First-principles data

compound	space group	system	method	remark	result
threefold-coordinated C atom with one dangling bond and three Si neighbours, near the interface between Al2O3 and 4H-SiC(0001)	-	0.9 Å into the 4H-SiC from interface 2, the C face, (000-1), of 4H-SiC against Al2O3, total charge 0, reaction: C• + H2 → C-H + H	HISS	one path at one site in one model; the released atom ends up bonded, not free; the products have a lower arrangement; the same calculation in HSE06 missed its lab check	Ea,rev 0.35 eV; reaction energy, ΔE -0.25 eV
m-ZrO2(-111) fluorinated to 18.0 F per nm²	-	reaction Zr* + PMe3(g) → Zr(PMe3)* at a top Zr atom (originally bonded to already come out onto the surface, 6.4 Å from its site, and has 6 F), after surface restructuring, in a cell of 1.33 nm²	r2SCAN+rVV10	not checked against measurements; a state may be metastable; the surface has many rebuilt forms, and lower ones may exist; the surface is metastable, as it has a lower form	reaction energy for uptake of the ligand -1.38 eV
dehydrated amorphous SiO2 with 1.4 free OH groups per nm² and strained, exposed Si atoms	-	MoCl5 adsorbed on a full inhibitor layer of butanethiol (bound by BuSH → C4H9S* + H*; 0.7 per nm²), A = 1.45 nm² per cell	r2SCAN+rVV10	not checked against measurements; one patch of a glass that a learned potential made; the slab has a lower form	adsorption energy of the intact molecule, negative when bound -0.95 eV
CuAl2	I4/mcm	Va_Cu	r2SCAN	not checked against measurements	saddle-point volume minus initial-state volume for a jump along c 1.3 Å³; effective attempt frequency from the Vineyard formula, c direction 24 THz; modulus of the saddle-point imaginary phonon frequency for c-axis migration 3.3 THz
otherwise H-covered Si(110)	-	reaction CH3* + H* → CH4(g) (recombinative desorption) at two bonded surface atoms (Ge-CH3 and Ge-H), 1.25 nm² cell	HSE06-D3(BJ)//r2SCAN+rVV10 with a ωB97M-V cluster correction	not checked against measurements	E_rxn to fully separated products 1.17 eV; energy change of reaction up to the adsorbed products 0.98 eV; energy cost of desorbing the gaseous product from the surface 0.20 eV
bare (110) face of tungsten	-	Si2Cl6 adsorbed on a full inhibitor layer of butanethiol (bound by BuSH → C4H9* + S* + ½ H2; 2.7 per nm²), supercell area 1.48 nm², p_gas = 10 Pa	transition-state theory on optB88-vdW//r2SCAN+rVV10	not checked against measurements; with estimated vibrations	log10 θeq of the intact molecule at 400 °C, neglecting reactions -7.4
bare TiN(100)	-	reaction benzotriazole → C6H4N3* + H* (by N-H scission, with the H going to the surface's N), 1.16 nm² cell	r2SCAN+rVV10	-	dTS(H–N) of the bond formed in the reaction 1.37 Å; dTS(N–H) of the bond cleaved in the reaction 1.27 Å; lower bound on the imaginary frequency of the transition state 1450 cm-1
the gas-phase reaction InH2(NMe2) → InH + HNMe2	-	-	PBE0-D3(BJ)	not checked against measurements	enthalpy of activation at 298 K (one step) 186.7 kJ mol⁻¹; single-step entropy of activation, ΔS‡, at 298 K and 1 bar 11 J/(mol K)
ordered Ge0.25Si0.75	P-4m2	Ru_Si, ordered alloy, 1c site coordinated by 4 Si (mean distance 2.36 Å), elemental reservoirs	rev-vdW-DF2 with HSE06 band edges	not checked against measurements	defect formation energy E^f for a mid-gap Fermi level 0.90 eV; equilibrium charge state for a mid-gap Fermi level 0.00 e
tetragonal (P42/nmc) Hf0.5Zr0.5O2 with Sr on 3.12% of the cation sites and compensating vacancies on 1.56% of the O sites	-	stress-free, one quasi-random Zr16Hf15SrO63 cell	PBEsol	the same calculation in r2SCAN+rVV10 missed its lab check; functionals disagree widely	εr^S (static, mean) 66.2; smallest principal value of εr^S (static) 23.3; intermediate principal value of the clamped static dielectric tensor 70.9; maximum principal value of the clamped static dielectric tensor (constant strain) 104.3
gas-phase reaction MoO2(iPr-amd)2 + NH3 → MoO2(NH2)(iPr-amd) + HiPr-amd	-	iPr-amd: N,N'-diisopropylacetamidinato	transition-state theory on r2SCAN-D4//PBE0-D3(BJ)	not checked against measurements; the barrier from the reactants' complex may be much higher	log10 k_eff (s⁻¹) per molecule at 100 Pa co-reactant pressure and 200 °C -5.3; log10 k_eff (s⁻¹) per molecule at 100 Pa co-reactant pressure and 300 °C -4.1; log10 k_eff (s⁻¹) per molecule at 100 Pa co-reactant pressure and 400 °C -3.2
gaseous SiCl2I	-	name: dichloroiodosilyl radical	ωB97M-V without VV10//ωB97X-D3(BJ)	not checked against measurements	isotropic static electronic polarizability 13.7 Å³
β-Si3N4(0001) with 6.0 Cl and 6.0 NH per nm²	-	surface N atom (bonded to 3 Si; 3.2 Å below the surface's top heavy atom; one of 12 alike)	PBEsol ΔSCF on r2SCAN+rVV10 geometries	its lab check passed, but had no case like this	binding energy Eb of the nitrogen 1s level with respect to the vacuum level on a scale anchored to one measured peak 402.92 eV
aqueous [In(NH3)2(OH)(H2O)3]²⁺ ion	-	dist. oct., spin mult. 1	B3LYP-D4/C-PCM with no outer waters	-	shortest bond length from In to ammonia 2.239 Å; longest bond length from In to ammonia 2.247 Å; indium–hydroxide bond length 2.069 Å; shortest In–O(water) distance 2.295 Å; d_max(In–OH2) 2.302 Å
process CrO2Br(g) + e⁻ → CrO2(g) + Br⁺(g) + 2e⁻	-	-	ωB97M-V//ωB97X-D3(BJ)	not checked against measurements	0 K thermochemical limit for the reaction 14.47 eV
zinc-blende AlAs	F-43m	interstitial K, with the pure elements as reservoirs	HSE06	a lower state may be missing; not checked against measurements	defect formation energy E^f for a mid-gap Fermi level 2.82 eV; equilibrium charge state for a mid-gap Fermi level 1 e; formation energy (charge +1, Fermi level at VBM) 1.78 eV
In-Ga-Zn oxide (amorphous, 1:3:2 metal atomic ratio)	-	O atom (bonded to 1 In and 3 Zn at 1.92 to 2.20 Å), sample 1, generated by quenching, no defect introduced	r2SCAN with semicore states	such values missed their lab check; a learned potential made the glass	C_Q (e²qQ/h) of ¹⁷O 2.18 MHz
gas-phase dissociative electron attachment e⁻ + BH2(OiPr) → BH(OiPr)⁻ + H	-	-	r2SCAN-D4//ωB97X-D3(BJ)	not checked against measurements	0 K thermochemical limit for the reaction 4.25 eV
HfSiO4	I4_1/amd	Va_O–Va_O pair, charge 0, atom: O with 1 Si at 1.64 Å and 2 Hf at 2.11 to 2.20 Å, 2.4 Å from the defect	HSE06 ΔSCF on r2SCAN geometries	such values missed their lab check	O 1s BE shift vs. pristine crystal 0.13 eV
the gas-phase dissociation Co(EtCp)2⁻ → Co(EtCp)⁻ + EtCp	-	-	ωB97M-V//ωB97X-D3(BJ)	not checked against measurements	energy of dissociation at 0 K 3.78 eV
amorphous InGaZnO4 of low density (4.75 g/cm³)	-	Ga atom (neighbours O at 1.82, 1.83 and 1.91 Å; nearest metal Zn at 2.96 Å; 1.91 Å from the defect) with the most spin in its sphere at an O vacancy (charge +1; the missing O was bonded to 1 In, 2 Ga and 1 Zn; nearest metals Ga at 1.9 Å, Ga at 2.1 Å, In at 2.3 Å, Zn at 2.5 Å and Ga at 2.9 Å)	r2SCAN	not checked against measurements; a learned potential made the glass; this method's Ga and In couplings were 30 to 70% too small in two measured radicals; the isotropic part lacks core polarization; this form is never the stable one in HSE06	⁶⁹Ga Fermi-contact hyperfine constant 2313 MHz; ⁶⁹Ga hyperfine tensor eigenvalue closest to zero 2250 MHz; ⁶⁹Ga HFC tensor principal value of intermediate magnitude 2251 MHz; largest-magnitude principal value of the ⁶⁹Ga hyperfine tensor 2438 MHz
gas-phase reaction BMe3 → BMe2 + Me	-	-	r2SCAN-D4//PBE0-D3(BJ)	not checked against measurements	reaction enthalpy for bond cleavage at 298 K 399.6 kJ mol⁻¹
bare (0001) face of ruthenium	-	reaction MoCl5 → MoCl4* + Cl* at a full inhibitor layer of (dimethylamino)trimethylsilane (bound by SiMe3(NMe2) → SiC5H14N* + ½ H2; 1.9 per nm²), less one molecule per cell,, A = 1.57 nm² per cell	optB88-vdW//r2SCAN+rVV10	not checked against measurements; its electronic state is in doubt; other bonds change too	ΔE_rxn (separated reactants → adsorbed products) -5.62 eV
aqueous [Cu(C2H4N4)(H2O)5]²⁺ ion	-	octahedral, doublet, ligand bound by 1 ring N, protonated at ring N; ligand, in any protonation state: 3-amino-1,2,4-triazole	B3LYP-D4/C-PCM with no outer waters	-	largest harmonic wavenumber 3843 cm-1